Computed values

## TaI₂Cl₃ (space group P1̄, #2)
r²SCAN+rVV10 results
E_hull: 15 meV/atom
cohesive energy Ec: 3.72 eV/atom
calculated density: 4.64 g cm⁻³
formation enthalpy with spin-orbit coupling: -1.184 eV/atom